Calculated properties

## NaBO₂ (No. 14)
SevenNet-0 (machine-learned potential) results
remark: without LO-TO splitting
highest Γ-point phonon frequency: 1416 cm-1